Relaxed structures from a DFT study of these cases:
- a 2-atom Nb cluster on bare ZrN(100)
- a single Nb adatom on bare ZrN(100)
- a 3-atom Nb cluster on bare ZrN(100)
- a 4-atom Nb cluster on bare ZrN(100)
- a 5-atom Nb cluster on bare ZrN(100)
- a 6-atom Nb cluster on bare ZrN(100)

They can include metastable forms and reference structures, such as a clean host or a free molecule. Learned potentials proposed many of the starting structures, and made any amorphous part.

A slab (N52Nb5Zr52, net moment 2.3 μB), relaxed in RPBE with the first 52 atoms held:
109
Lattice="11.6696 0 0 0 11.6696 0 0 0 25.4" pbc="T T F"
N 0 0 2
Zr 2.244 0.449 2
N 4.488 0.898 2
Zr 6.732 1.346 2
N 8.977 1.795 2
Zr 11.221 2.244 2
N 1.795 2.693 2
Zr 4.04 3.142 2
N 6.284 3.591 2
Zr 8.528 4.04 2
N 10.772 4.488 2
Zr 1.346 4.937 2
N 3.591 5.386 2
Zr 5.835 5.835 2
N 8.079 6.284 2
Zr 10.323 6.732 2
N 0.898 7.181 2
Zr 3.142 7.63 2
N 5.386 8.079 2
Zr 7.63 8.528 2
N 9.874 8.977 2
Zr 0.449 9.425 2
N 2.693 9.874 2
Zr 4.937 10.323 2
N 7.181 10.772 2
Zr 9.425 11.221 2
Zr 0 0 4.289
N 2.244 0.449 4.289
Zr 4.488 0.898 4.289
N 6.732 1.346 4.289
Zr 8.977 1.795 4.289
N 11.221 2.244 4.289
Zr 1.795 2.693 4.289
N 4.04 3.142 4.289
Zr 6.284 3.591 4.289
N 8.528 4.04 4.289
Zr 10.772 4.488 4.289
N 1.346 4.937 4.289
Zr 3.591 5.386 4.289
N 5.835 5.835 4.289
Zr 8.079 6.284 4.289
N 10.323 6.732 4.289
Zr 0.898 7.181 4.289
N 3.142 7.63 4.289
Zr 5.386 8.079 4.289
N 7.63 8.528 4.289
Zr 9.874 8.977 4.289
N 0.449 9.425 4.289
Zr 2.693 9.874 4.289
N 4.937 10.323 4.289
Zr 7.181 10.772 4.289
N 9.425 11.221 4.289
N 4.49 0.9 6.548
Zr 2.221 0.447 6.628
N 1.794 2.701 6.622
Zr 8.532 4.026 6.608
Zr 1.349 4.933 6.584
Zr 5.844 5.837 6.612
N 8.082 6.28 6.635
Zr 10.322 6.71 6.601
N 0.896 7.181 6.633
Zr 3.147 7.644 6.62
Zr 7.618 8.534 6.605
N 9.871 8.97 6.638
Zr 0.455 9.433 6.596
Zr 9.418 11.23 6.602
N 11.659 11.665 6.641
Zr 6.763 1.352 6.653
N 8.986 1.79 6.697
Zr 11.219 2.237 6.721
Zr 4.045 3.149 6.653
N 6.291 3.594 6.678
N 10.778 4.481 6.679
N 3.595 5.396 6.657
N 5.384 8.085 6.661
N 2.691 9.876 6.663
Zr 4.929 10.329 6.663
N 7.177 10.771 6.678
N 2.23 0.458 8.819
Zr 4.475 0.906 8.798
Zr 8.088 6.305 8.829
Zr 0.892 7.169 8.824
Zr 9.873 8.924 8.818
N 6.748 1.35 8.892
N 11.257 2.222 8.926
Zr 1.806 2.815 8.937
N 8.534 4.065 8.936
Zr 10.773 4.526 8.932
N 1.371 5.003 8.911
Zr 3.598 5.47 8.866
Zr 5.402 8.047 8.874
N 0.422 9.384 8.95
Zr 2.652 9.797 8.947
N 9.408 11.144 8.903
Zr 11.606 11.581 8.95
Zr 9.002 1.803 9.004
N 4.056 3.175 8.977
Zr 6.322 3.668 8.962
N 5.858 5.855 9.006
N 10.329 6.719 9.009
N 3.133 7.631 9.02
N 7.642 8.516 8.994
N 4.913 10.333 8.986
Zr 7.224 10.711 8.961
Nb 2.26 0.627 10.891
Nb 11.529 2.056 10.933
Nb 6.458 1.278 10.986
Nb 4.145 2.494 11.068
Nb 4.795 11.072 11.086

A slab (N52Nb5Zr52, net moment 1.5 μB), relaxed in PBEsol with the first 52 atoms held:
109
Lattice="11.6696 0 0 0 11.6696 0 0 0 25.4" pbc="T T F"
N 0 0 2
Zr 2.244 0.449 2
N 4.488 0.898 2
Zr 6.732 1.346 2
N 8.977 1.795 2
Zr 11.221 2.244 2
N 1.795 2.693 2
Zr 4.04 3.142 2
N 6.284 3.591 2
Zr 8.528 4.04 2
N 10.772 4.488 2
Zr 1.346 4.937 2
N 3.591 5.386 2
Zr 5.835 5.835 2
N 8.079 6.284 2
Zr 10.323 6.732 2
N 0.898 7.181 2
Zr 3.142 7.63 2
N 5.386 8.079 2
Zr 7.63 8.528 2
N 9.874 8.977 2
Zr 0.449 9.425 2
N 2.693 9.874 2
Zr 4.937 10.323 2
N 7.181 10.772 2
Zr 9.425 11.221 2
Zr 0 0 4.289
N 2.244 0.449 4.289
Zr 4.488 0.898 4.289
N 6.732 1.346 4.289
Zr 8.977 1.795 4.289
N 11.221 2.244 4.289
Zr 1.795 2.693 4.289
N 4.04 3.142 4.289
Zr 6.284 3.591 4.289
N 8.528 4.04 4.289
Zr 10.772 4.488 4.289
N 1.346 4.937 4.289
Zr 3.591 5.386 4.289
N 5.835 5.835 4.289
Zr 8.079 6.284 4.289
N 10.323 6.732 4.289
Zr 0.898 7.181 4.289
N 3.142 7.63 4.289
Zr 5.386 8.079 4.289
N 7.63 8.528 4.289
Zr 9.874 8.977 4.289
N 0.449 9.425 4.289
Zr 2.693 9.874 4.289
N 4.937 10.323 4.289
Zr 7.181 10.772 4.289
N 9.425 11.221 4.289
N 4.49 0.901 6.479
Zr 8.533 4.025 6.55
Zr 1.35 4.931 6.531
Zr 10.322 6.71 6.542
Zr 7.616 8.537 6.546
Zr 0.455 9.435 6.54
Zr 9.418 11.23 6.546
Zr 2.22 0.447 6.561
Zr 6.763 1.352 6.587
N 8.986 1.791 6.631
Zr 11.222 2.235 6.644
N 1.794 2.702 6.556
Zr 4.044 3.151 6.591
N 6.292 3.596 6.614
N 10.778 4.484 6.615
N 3.596 5.399 6.596
Zr 5.844 5.836 6.552
N 8.083 6.283 6.581
N 0.894 7.181 6.577
Zr 3.145 7.646 6.559
N 5.384 8.081 6.601
N 9.871 8.968 6.583
N 2.689 9.873 6.601
Zr 4.928 10.328 6.604
N 7.178 10.769 6.613
N 11.657 11.662 6.579
N 2.228 0.46 8.716
Zr 4.469 0.908 8.675
Zr 8.089 6.302 8.73
Zr 0.892 7.167 8.725
Zr 9.872 8.929 8.721
N 6.746 1.349 8.793
N 11.266 2.218 8.826
Zr 1.811 2.822 8.813
Zr 6.323 3.671 8.841
N 8.536 4.065 8.835
Zr 10.773 4.524 8.812
N 1.372 5.007 8.814
Zr 3.595 5.47 8.76
Zr 5.401 8.045 8.77
N 0.422 9.381 8.839
Zr 2.649 9.792 8.828
Zr 7.228 10.71 8.842
N 9.407 11.139 8.809
Zr 11.603 11.578 8.832
Zr 9.001 1.805 8.864
N 4.058 3.173 8.873
N 5.857 5.857 8.886
N 10.329 6.717 8.879
N 3.135 7.631 8.899
N 7.642 8.513 8.874
N 4.908 10.342 8.885
Nb 2.259 0.645 10.731
Nb 6.431 1.267 10.823
Nb 11.572 2.044 10.782
Nb 4.144 2.483 10.898
Nb 4.789 11.066 10.908

A slab (N52Nb5Zr52, net moment 2.8 μB), relaxed in RPBE with the first 52 atoms held:
109
Lattice="11.6696 0 0 0 11.6696 0 0 0 25.4" pbc="T T F"
N 0 0 2
Zr 2.244 0.449 2
N 4.488 0.898 2
Zr 6.732 1.346 2
N 8.977 1.795 2
Zr 11.221 2.244 2
N 1.795 2.693 2
Zr 4.04 3.142 2
N 6.284 3.591 2
Zr 8.528 4.04 2
N 10.772 4.488 2
Zr 1.346 4.937 2
N 3.591 5.386 2
Zr 5.835 5.835 2
N 8.079 6.284 2
Zr 10.323 6.732 2
N 0.898 7.181 2
Zr 3.142 7.63 2
N 5.386 8.079 2
Zr 7.63 8.528 2
N 9.874 8.977 2
Zr 0.449 9.425 2
N 2.693 9.874 2
Zr 4.937 10.323 2
N 7.181 10.772 2
Zr 9.425 11.221 2
Zr 0 0 4.289
N 2.244 0.449 4.289
Zr 4.488 0.898 4.289
N 6.732 1.346 4.289
Zr 8.977 1.795 4.289
N 11.221 2.244 4.289
Zr 1.795 2.693 4.289
N 4.04 3.142 4.289
Zr 6.284 3.591 4.289
N 8.528 4.04 4.289
Zr 10.772 4.488 4.289
N 1.346 4.937 4.289
Zr 3.591 5.386 4.289
N 5.835 5.835 4.289
Zr 8.079 6.284 4.289
N 10.323 6.732 4.289
Zr 0.898 7.181 4.289
N 3.142 7.63 4.289
Zr 5.386 8.079 4.289
N 7.63 8.528 4.289
Zr 9.874 8.977 4.289
N 0.449 9.425 4.289
Zr 2.693 9.874 4.289
N 4.937 10.323 4.289
Zr 7.181 10.772 4.289
N 9.425 11.221 4.289
N 0 0 6.609
Zr 6.731 1.34 6.613
Zr 4.026 3.131 6.597
N 6.279 3.588 6.634
Zr 8.538 4.026 6.597
Zr 1.34 4.939 6.613
N 3.588 5.391 6.634
Zr 5.835 5.835 6.597
N 8.082 6.279 6.634
Zr 10.329 6.731 6.613
Zr 3.131 7.644 6.597
N 5.391 8.082 6.634
Zr 7.644 8.538 6.597
Zr 4.939 10.329 6.613
Zr 2.245 0.446 6.678
N 4.489 0.898 6.67
N 8.974 1.794 6.654
Zr 11.223 2.245 6.678
N 1.794 2.696 6.654
N 10.771 4.489 6.67
N 0.898 7.18 6.67
N 9.876 8.974 6.654
Zr 0.446 9.424 6.678
N 2.696 9.876 6.654
N 7.18 10.771 6.67
Zr 9.424 11.223 6.678
Zr 6.261 3.614 8.818
Zr 3.614 5.409 8.818
Zr 8.056 6.261 8.818
Zr 5.409 8.056 8.818
N 2.254 0.45 8.877
Zr 4.515 0.913 8.927
N 11.219 2.254 8.877
N 4.058 3.181 8.949
N 8.489 4.058 8.949
Zr 10.757 4.516 8.927
Zr 0.913 7.154 8.927
N 3.181 7.612 8.949
N 7.612 8.489 8.949
N 0.45 9.416 8.877
Zr 7.154 10.757 8.927
N 9.415 11.219 8.877
Zr 0 0 8.954
N 6.701 1.374 8.967
Zr 8.899 1.846 8.959
Zr 1.846 2.771 8.959
N 1.374 4.969 8.967
N 5.835 5.835 8.995
N 10.296 6.701 8.967
Zr 9.823 8.899 8.959
Zr 2.771 9.824 8.959
N 4.969 10.296 8.967
Nb 2.157 0.43 10.979
Nb 11.24 2.157 10.979
Nb 0.43 9.513 10.979
Nb 9.513 11.24 10.979
Nb 0 0 12.194

A slab (N52Nb5Zr52, net moment 1.8 μB), relaxed in PBEsol with the first 52 atoms held:
109
Lattice="11.6696 0 0 0 11.6696 0 0 0 25.4" pbc="T T F"
N 0 0 2
Zr 2.244 0.449 2
N 4.488 0.898 2
Zr 6.732 1.346 2
N 8.977 1.795 2
Zr 11.221 2.244 2
N 1.795 2.693 2
Zr 4.04 3.142 2
N 6.284 3.591 2
Zr 8.528 4.04 2
N 10.772 4.488 2
Zr 1.346 4.937 2
N 3.591 5.386 2
Zr 5.835 5.835 2
N 8.079 6.284 2
Zr 10.323 6.732 2
N 0.898 7.181 2
Zr 3.142 7.63 2
N 5.386 8.079 2
Zr 7.63 8.528 2
N 9.874 8.977 2
Zr 0.449 9.425 2
N 2.693 9.874 2
Zr 4.937 10.323 2
N 7.181 10.772 2
Zr 9.425 11.221 2
Zr 0 0 4.289
N 2.244 0.449 4.289
Zr 4.488 0.898 4.289
N 6.732 1.346 4.289
Zr 8.977 1.795 4.289
N 11.221 2.244 4.289
Zr 1.795 2.693 4.289
N 4.04 3.142 4.289
Zr 6.284 3.591 4.289
N 8.528 4.04 4.289
Zr 10.772 4.488 4.289
N 1.346 4.937 4.289
Zr 3.591 5.386 4.289
N 5.835 5.835 4.289
Zr 8.079 6.284 4.289
N 10.323 6.732 4.289
Zr 0.898 7.181 4.289
N 3.142 7.63 4.289
Zr 5.386 8.079 4.289
N 7.63 8.528 4.289
Zr 9.874 8.977 4.289
N 0.449 9.425 4.289
Zr 2.693 9.874 4.289
N 4.937 10.323 4.289
Zr 7.181 10.772 4.289
N 9.425 11.221 4.289
N 0 0 6.537
Zr 4.026 3.132 6.541
Zr 8.538 4.025 6.541
Zr 5.835 5.835 6.537
Zr 3.132 7.644 6.541
Zr 7.644 8.538 6.541
Zr 2.245 0.447 6.607
N 4.492 0.898 6.607
Zr 6.733 1.342 6.553
N 8.972 1.795 6.592
Zr 11.223 2.245 6.607
N 1.795 2.697 6.592
N 6.278 3.59 6.579
N 10.771 4.492 6.607
Zr 1.342 4.937 6.553
N 3.59 5.392 6.579
N 8.079 6.278 6.579
Zr 10.328 6.733 6.553
N 0.898 7.178 6.607
N 5.392 8.079 6.579
N 9.874 8.972 6.592
Zr 0.447 9.425 6.607
N 2.697 9.874 6.592
Zr 4.937 10.328 6.553
N 7.177 10.771 6.607
Zr 9.425 11.223 6.607
Zr 6.261 3.61 8.72
Zr 3.61 5.408 8.72
Zr 8.06 6.261 8.72
Zr 5.408 8.06 8.72
Zr 0 0 8.813
N 2.251 0.45 8.776
Zr 4.515 0.912 8.806
Zr 8.896 1.848 8.839
N 11.22 2.251 8.776
Zr 1.848 2.774 8.839
N 4.059 3.182 8.841
N 8.487 4.06 8.841
Zr 10.758 4.515 8.806
Zr 0.912 7.154 8.807
N 3.182 7.61 8.841
N 7.61 8.487 8.841
Zr 9.822 8.896 8.84
N 0.45 9.419 8.776
Zr 2.774 9.822 8.84
Zr 7.154 10.758 8.807
N 9.419 11.22 8.776
N 6.697 1.374 8.855
N 1.374 4.972 8.855
N 5.835 5.835 8.872
N 10.296 6.697 8.855
N 4.972 10.296 8.855
Nb 2.138 0.427 10.821
Nb 11.243 2.139 10.82
Nb 0.426 9.53 10.821
Nb 9.53 11.243 10.82
Nb 0 0 11.981

A slab (N52Nb6Zr52, net moment 2.5 μB), relaxed in r2SCAN+rVV10 with the first 52 atoms held:
110
Lattice="11.6696 0 0 0 11.6696 0 0 0 25.4" pbc="T T F"
N 0 0 2
Zr 2.244 0.449 2
N 4.488 0.898 2
Zr 6.732 1.346 2
N 8.977 1.795 2
Zr 11.221 2.244 2
N 1.795 2.693 2
Zr 4.04 3.142 2
N 6.284 3.591 2
Zr 8.528 4.04 2
N 10.772 4.488 2
Zr 1.346 4.937 2
N 3.591 5.386 2
Zr 5.835 5.835 2
N 8.079 6.284 2
Zr 10.323 6.732 2
N 0.898 7.181 2
Zr 3.142 7.63 2
N 5.386 8.079 2
Zr 7.63 8.528 2
N 9.874 8.977 2
Zr 0.449 9.425 2
N 2.693 9.874 2
Zr 4.937 10.323 2
N 7.181 10.772 2
Zr 9.425 11.221 2
Zr 0 0 4.289
N 2.244 0.449 4.289
Zr 4.488 0.898 4.289
N 6.732 1.346 4.289
Zr 8.977 1.795 4.289
N 11.221 2.244 4.289
Zr 1.795 2.693 4.289
N 4.04 3.142 4.289
Zr 6.284 3.591 4.289
N 8.528 4.04 4.289
Zr 10.772 4.488 4.289
N 1.346 4.937 4.289
Zr 3.591 5.386 4.289
N 5.835 5.835 4.289
Zr 8.079 6.284 4.289
N 10.323 6.732 4.289
Zr 0.898 7.181 4.289
N 3.142 7.63 4.289
Zr 5.386 8.079 4.289
N 7.63 8.528 4.289
Zr 9.874 8.977 4.289
N 0.449 9.425 4.289
Zr 2.693 9.874 4.289
N 4.937 10.323 4.289
Zr 7.181 10.772 4.289
N 9.425 11.221 4.289
N 3.588 5.382 6.512
N 5.388 8.083 6.512
N 11.663 -0.001 6.617
Zr 2.247 0.457 6.562
Zr 6.729 1.339 6.562
N 8.984 1.796 6.617
Zr 11.236 2.254 6.569
Zr 4.046 3.111 6.615
N 6.294 3.577 6.629
Zr 8.537 4.048 6.574
N 10.779 4.491 6.644
Zr 1.347 4.946 6.627
Zr 5.857 5.814 6.577
Zr 10.323 6.732 6.593
Zr 3.12 7.651 6.577
Zr 7.629 8.519 6.627
N 9.867 8.974 6.644
Zr 0.44 9.416 6.574
N 2.683 9.888 6.629
Zr 4.93 10.354 6.615
Zr 9.41 11.211 6.569
N 4.488 0.898 6.659
N 1.799 2.701 6.65
N 8.089 6.283 6.653
N 0.887 7.182 6.653
N 7.178 10.764 6.65
Zr 3.604 5.402 8.743
Zr 5.373 8.063 8.743
Zr 11.628 0.002 8.779
N 2.204 0.445 8.839
N 6.773 1.351 8.839
Zr 9.018 1.793 8.779
N 4.057 3.138 8.809
Zr 10.761 4.475 8.836
N 5.845 5.804 8.769
N 3.132 7.661 8.769
Zr 9.885 8.989 8.836
N 4.92 10.327 8.809
Zr 4.488 0.898 8.927
N 11.225 2.232 8.917
Zr 1.754 2.653 8.919
Zr 6.366 3.546 8.886
N 8.56 4.023 8.91
N 1.37 4.952 8.922
Zr 8.127 6.253 8.918
N 10.323 6.732 8.939
Zr 0.85 7.211 8.918
N 7.606 8.513 8.921
N 0.416 9.442 8.91
Zr 2.611 9.919 8.886
Zr 7.223 10.812 8.919
N 9.421 11.233 8.917
Nb 4.001 3.407 10.88
Nb 5.442 5.853 10.86
Nb 3.534 7.612 10.86
Nb 4.976 10.057 10.881
Nb 2.187 5.056 11.009
Nb 6.79 8.409 11.009

A slab (N52Nb6Zr52, net moment 3.1 μB), relaxed in r2SCAN+rVV10 with the first 52 atoms held:
110
Lattice="11.6696 0 0 0 11.6696 0 0 0 25.4" pbc="T T F"
N 0 0 2
Zr 2.244 0.449 2
N 4.488 0.898 2
Zr 6.732 1.346 2
N 8.977 1.795 2
Zr 11.221 2.244 2
N 1.795 2.693 2
Zr 4.04 3.142 2
N 6.284 3.591 2
Zr 8.528 4.04 2
N 10.772 4.488 2
Zr 1.346 4.937 2
N 3.591 5.386 2
Zr 5.835 5.835 2
N 8.079 6.284 2
Zr 10.323 6.732 2
N 0.898 7.181 2
Zr 3.142 7.63 2
N 5.386 8.079 2
Zr 7.63 8.528 2
N 9.874 8.977 2
Zr 0.449 9.425 2
N 2.693 9.874 2
Zr 4.937 10.323 2
N 7.181 10.772 2
Zr 9.425 11.221 2
Zr 0 0 4.289
N 2.244 0.449 4.289
Zr 4.488 0.898 4.289
N 6.732 1.346 4.289
Zr 8.977 1.795 4.289
N 11.221 2.244 4.289
Zr 1.795 2.693 4.289
N 4.04 3.142 4.289
Zr 6.284 3.591 4.289
N 8.528 4.04 4.289
Zr 10.772 4.488 4.289
N 1.346 4.937 4.289
Zr 3.591 5.386 4.289
N 5.835 5.835 4.289
Zr 8.079 6.284 4.289
N 10.323 6.732 4.289
Zr 0.898 7.181 4.289
N 3.142 7.63 4.289
Zr 5.386 8.079 4.289
N 7.63 8.528 4.289
Zr 9.874 8.977 4.289
N 0.449 9.425 4.289
Zr 2.693 9.874 4.289
N 4.937 10.323 4.289
Zr 7.181 10.772 4.289
N 9.425 11.221 4.289
Zr 6.727 1.342 6.541
N -0.001 -0.001 6.632
Zr 2.242 0.457 6.616
N 4.495 0.898 6.586
N 8.976 1.792 6.611
Zr 11.234 2.228 6.554
N 1.792 2.7 6.603
N 6.274 3.589 6.649
Zr 8.504 4.039 6.559
N 10.765 4.491 6.615
Zr 1.36 4.944 6.565
Zr 5.813 5.835 6.564
N 8.08 6.283 6.617
Zr 10.336 6.753 6.553
N 0.897 7.185 6.628
Zr 3.143 7.619 6.645
N 5.389 8.074 6.633
Zr 7.632 8.527 6.568
Zr 0.461 9.437 6.643
N 2.698 9.875 6.582
Zr 4.94 10.313 6.625
N 7.193 10.771 6.642
Zr 9.436 11.21 6.57
Zr 4.028 3.146 6.67
N 3.586 5.383 6.656
N 9.879 8.979 6.652
N 2.256 0.458 8.79
N 6.799 1.349 8.8
Zr 8.96 1.809 8.766
Zr 10.726 4.484 8.761
N 1.263 4.931 8.822
N 5.875 5.824 8.839
Zr 8.098 6.27 8.77
N 3.146 7.633 8.819
N 0.462 9.45 8.825
N 4.962 10.309 8.806
Zr 11.589 0.054 8.912
Zr 4.618 0.914 8.875
N 11.176 2.272 8.875
Zr 1.709 2.747 8.885
N 4.015 3.132 8.864
Zr 6.314 3.599 8.872
N 8.512 4.038 8.923
N 10.297 6.698 8.864
Zr 0.846 7.128 8.917
Zr 5.456 8.034 8.92
N 7.666 8.495 8.887
Zr 9.871 8.962 8.883
Zr 2.701 9.88 8.905
Zr 7.237 10.765 8.869
N 9.41 11.246 8.893
Zr 3.578 5.391 8.977
Nb 2.481 0.557 10.855
Nb 3.847 2.842 10.888
Nb 3.132 7.686 10.917
Nb 0.569 9.428 10.928
Nb 4.825 10.341 10.917
Nb 2.702 9.86 12.055

A slab (N52Nb6Zr52, net moment 1.5 μB), relaxed in RPBE with the first 52 atoms held:
110
Lattice="11.6696 0 0 0 11.6696 0 0 0 25.4" pbc="T T F"
N 0 0 2
Zr 2.244 0.449 2
N 4.488 0.898 2
Zr 6.732 1.346 2
N 8.977 1.795 2
Zr 11.221 2.244 2
N 1.795 2.693 2
Zr 4.04 3.142 2
N 6.284 3.591 2
Zr 8.528 4.04 2
N 10.772 4.488 2
Zr 1.346 4.937 2
N 3.591 5.386 2
Zr 5.835 5.835 2
N 8.079 6.284 2
Zr 10.323 6.732 2
N 0.898 7.181 2
Zr 3.142 7.63 2
N 5.386 8.079 2
Zr 7.63 8.528 2
N 9.874 8.977 2
Zr 0.449 9.425 2
N 2.693 9.874 2
Zr 4.937 10.323 2
N 7.181 10.772 2
Zr 9.425 11.221 2
Zr 0 0 4.289
N 2.244 0.449 4.289
Zr 4.488 0.898 4.289
N 6.732 1.346 4.289
Zr 8.977 1.795 4.289
N 11.221 2.244 4.289
Zr 1.795 2.693 4.289
N 4.04 3.142 4.289
Zr 6.284 3.591 4.289
N 8.528 4.04 4.289
Zr 10.772 4.488 4.289
N 1.346 4.937 4.289
Zr 3.591 5.386 4.289
N 5.835 5.835 4.289
Zr 8.079 6.284 4.289
N 10.323 6.732 4.289
Zr 0.898 7.181 4.289
N 3.142 7.63 4.289
Zr 5.386 8.079 4.289
N 7.63 8.528 4.289
Zr 9.874 8.977 4.289
N 0.449 9.425 4.289
Zr 2.693 9.874 4.289
N 4.937 10.323 4.289
Zr 7.181 10.772 4.289
N 9.425 11.221 4.289
N 3.587 5.383 6.548
N 5.39 8.082 6.548
N 11.663 0 6.636
Zr 2.244 0.456 6.599
Zr 6.732 1.34 6.599
N 8.983 1.795 6.636
Zr 11.234 2.253 6.607
Zr 4.044 3.117 6.65
Zr 8.54 4.048 6.614
Zr 5.851 5.816 6.614
Zr 10.323 6.732 6.636
Zr 3.125 7.649 6.614
Zr 0.437 9.417 6.614
Zr 4.933 10.348 6.649
Zr 9.412 11.212 6.607
N 4.488 0.898 6.684
N 1.798 2.7 6.68
N 6.294 3.579 6.66
N 10.78 4.49 6.665
Zr 1.346 4.945 6.67
N 8.086 6.282 6.681
N 0.891 7.183 6.681
Zr 7.63 8.52 6.67
N 9.867 8.975 6.665
N 2.683 9.886 6.66
N 7.179 10.764 6.68
Zr 11.629 0.002 8.827
Zr 9.017 1.793 8.827
Zr 3.603 5.398 8.801
N 5.844 5.807 8.844
N 3.132 7.658 8.844
Zr 5.373 8.068 8.801
N 2.203 0.445 8.921
N 6.774 1.351 8.921
N 4.054 3.137 8.881
Zr 6.372 3.541 8.932
Zr 10.757 4.476 8.883
Zr 9.89 8.989 8.883
Zr 2.605 9.924 8.932
N 4.923 10.328 8.88
Zr 4.488 0.897 8.956
N 11.222 2.233 9.003
Zr 1.751 2.649 8.966
N 8.56 4.021 8.993
N 1.364 4.95 9.021
Zr 8.137 6.253 8.964
N 10.323 6.732 9.037
Zr 0.84 7.212 8.964
N 7.613 8.515 9.022
N 0.417 9.444 8.993
Zr 7.225 10.816 8.966
N 9.424 11.231 9.003
Nb 5.439 5.855 10.944
Nb 3.539 7.61 10.944
Nb 3.993 3.381 10.966
Nb 4.983 10.085 10.967
Nb 2.2 5.048 11.119
Nb 6.776 8.417 11.119

A slab (N52Nb6Zr52), relaxed in PBEsol with the first 52 atoms held:
110
Lattice="11.6696 0 0 0 11.6696 0 0 0 25.4" pbc="T T F"
N 0 0 2
Zr 2.244 0.449 2
N 4.488 0.898 2
Zr 6.732 1.346 2
N 8.977 1.795 2
Zr 11.221 2.244 2
N 1.795 2.693 2
Zr 4.04 3.142 2
N 6.284 3.591 2
Zr 8.528 4.04 2
N 10.772 4.488 2
Zr 1.346 4.937 2
N 3.591 5.386 2
Zr 5.835 5.835 2
N 8.079 6.284 2
Zr 10.323 6.732 2
N 0.898 7.181 2
Zr 3.142 7.63 2
N 5.386 8.079 2
Zr 7.63 8.528 2
N 9.874 8.977 2
Zr 0.449 9.425 2
N 2.693 9.874 2
Zr 4.937 10.323 2
N 7.181 10.772 2
Zr 9.425 11.221 2
Zr 0 0 4.289
N 2.244 0.449 4.289
Zr 4.488 0.898 4.289
N 6.732 1.346 4.289
Zr 8.977 1.795 4.289
N 11.221 2.244 4.289
Zr 1.795 2.693 4.289
N 4.04 3.142 4.289
Zr 6.284 3.591 4.289
N 8.528 4.04 4.289
Zr 10.772 4.488 4.289
N 1.346 4.937 4.289
Zr 3.591 5.386 4.289
N 5.835 5.835 4.289
Zr 8.079 6.284 4.289
N 10.323 6.732 4.289
Zr 0.898 7.181 4.289
N 3.142 7.63 4.289
Zr 5.386 8.079 4.289
N 7.63 8.528 4.289
Zr 9.874 8.977 4.289
N 0.449 9.425 4.289
Zr 2.693 9.874 4.289
N 4.937 10.323 4.289
Zr 7.181 10.772 4.289
N 9.425 11.221 4.289
Zr 2.247 0.458 6.543
Zr 6.73 1.338 6.543
Zr 11.236 2.254 6.549
N 3.587 5.382 6.48
N 5.39 8.083 6.48
Zr 9.41 11.211 6.549
N 11.661 0 6.583
N 4.488 0.898 6.62
N 8.986 1.795 6.583
N 1.797 2.7 6.616
Zr 4.045 3.115 6.587
N 6.297 3.578 6.598
Zr 8.539 4.047 6.554
N 10.778 4.489 6.606
Zr 1.348 4.946 6.612
Zr 5.854 5.815 6.551
N 8.088 6.28 6.616
Zr 10.323 6.732 6.573
N 0.888 7.185 6.616
Zr 3.123 7.65 6.551
Zr 7.629 8.52 6.612
N 9.868 8.976 6.606
Zr 0.438 9.418 6.554
N 2.679 9.887 6.599
Zr 4.932 10.35 6.587
N 7.179 10.765 6.616
Zr 11.632 0.002 8.73
Zr 9.014 1.794 8.73
Zr 3.611 5.406 8.679
N 5.843 5.806 8.745
N 3.134 7.659 8.745
Zr 5.366 8.059 8.679
N 2.2 0.444 8.822
Zr 4.488 0.898 8.837
N 6.777 1.351 8.822
Zr 1.753 2.648 8.849
N 4.053 3.142 8.783
Zr 6.373 3.543 8.819
Zr 10.755 4.478 8.78
Zr 8.14 6.25 8.842
Zr 0.836 7.215 8.842
Zr 9.892 8.987 8.78
Zr 2.603 9.922 8.819
N 4.923 10.323 8.784
Zr 7.223 10.818 8.849
N 11.221 2.233 8.88
N 8.563 4.021 8.875
N 1.379 4.953 8.919
N 10.323 6.732 8.915
N 7.598 8.512 8.919
N 0.413 9.444 8.875
N 9.425 11.232 8.88
Nb 3.979 3.41 10.81
Nb 5.423 5.862 10.785
Nb 3.554 7.604 10.785
Nb 4.997 10.055 10.81
Nb 2.193 5.06 10.931
Nb 6.783 8.405 10.931
